## Ba₂N₂Cl (space group C2/c)
r²SCAN results
formation energy: -1.44 eV per atom

## CaNi3Zn2 (space group P6/mmm)
GGA-PBEsol results
lowest ω_opt(Γ) (< 0 if imaginary): 62.63 cm^-1
phonon-limited in-plane resistivity ρ_ab at 300 K: 25.30 micro-ohm cm
phonon-limited resistivity along the c axis at 300 K: 5.139 micro-ohm cm
electron-phonon coupling parameter: 0.229
mean free path of electrons at 300 K: 10.78 nm

## orthorhombic chromium monoboride
AM05 results
lowest ω_opt(Γ) (< 0 if imaginary): 287.2 cm^-1

## KScS2 (space group P-3m1)
HISS results
theoretical band gap: 3.41 eV

## TiYGe (space group P4/nmm)
WC results
remark: doubtful: it includes the strain energy of another functional's geometry
formation energy: -0.76 eV per atom

## V₂Se₅ (space group P2₁/m)
r²SCAN+D3(BJ) results
ρ_calc: 5.140 g/cm3
nearest-neighbor distance averaged over all atoms: 2.366 Å
cell parameter a: 7.736 Å
length of lattice vector b: 4.854 Å
c: 8.570 Å
conventional-cell β: 94.19 deg

## NiTiGe (space group Pnma), -1.5% equibiaxial strain in (001)
GGA-PBEsol results
remark: without LO-TO splitting
maximum zone-center phonon frequency (no LO-TO splitting): 330 cm^-1

## TaScN₂O (space group Pmc2₁)
MACE-MPA-0 (machine-learned potential) results
polycrystalline shear modulus in the Voigt-Reuss-Hill approximation: 55.43 GPa
VRH-averaged elastic modulus E: 147.9 GPa
isotropic Poisson ratio (VRH): 0.335
polycrystalline longitudinal sound velocity: 5.527 km/s
polycrystalline transverse sound velocity: 2.755 km/s
Debye temperature from elastic constants: 398.9 K

## BiYMn₂O₆ (space group R3)
GGA-PBEsol results
net spin moment: 0.80 μB per atom

## Hg₂Cd₃S₅ (space group R3m), uniaxial ε_[0001] = -3%, ε_⊥ = 0
GGA-PBEsol results
remark: without LO-TO splitting
maximum zone-center phonon frequency (no LO-TO splitting): 303 cm^-1

## VW₃NbC₅ (space group P3m1)
r²SCAN results
room-temperature resistivity: 57.9 micro-ohm cm

## B19 AuTi (space group Pmma), -3% (100) biaxial strain, out-of-plane dimension fixed
DFT-LDA results
net spin moment: 0.00 μB per atom

## PbPd₅ (space group R32)
r²SCAN results
ρ_calc: 12.65 g/cm3
nearest-neighbor distance averaged over all atoms: 2.809 Å
cell parameter a: 4.890 Å
c: 14.06 Å
avg. NN distance at the Pb site (12 neighbors): 2.841 Å

## Cs₂TeCl₄I₂ (space group I4/mmm), at 4.5 gigapascals
r²SCAN+D3(BJ)-ATM results
remark: without LO-TO splitting
maximum zone-center phonon frequency (no LO-TO splitting): 291 cm^-1

## Mn₃VNb₂ (space group P4/mmm), +1% equibiaxial strain in (110)
r²SCAN results
cell parameter a: 2.991 Å
c: 9.069 Å
ρ_calc: 8.221 g/cm3
nearest-neighbor distance averaged over all atoms: 2.568 Å
distance from manganese to the closest atom in its first coordination shell: 2.525 Å
maximum first-shell bond length around manganese: 3.125 Å

## KTlF₂ (space group R3̄m)
PET-MAD-S 1.6 (machine-learned potential) results
polycrystalline shear modulus in the Voigt-Reuss-Hill approximation: 15.56 GPa
VRH-averaged elastic modulus E: 40.68 GPa
C11: 53.80 GPa
C12: 22.11 GPa
C13: 28.93 GPa
C33: 49.78 GPa